First-principles data

Compound	System	Functional	Remark	Energy relative to AbA BaB stacking [meV per unit cell]	Interlayer spacing between the facing atomic planes [Å]	Electrostatic potential step (vacuum above minus below) [mV]	Interlayer shear mode of rigid layers [cm-1]	Interlayer breathing mode of rigid layers [cm-1]
bilayer of WSSe (Se-W-S from the bottom) on MoSSe (S-Mo-Se from the bottom) in AbA CbC stacking	site letters run upward, cations lowercase and anions uppercase, layers constrained to equal in-plane lattice constants	LDA	not checked against measurements	41.11	3.311	54.5	8.7	24.6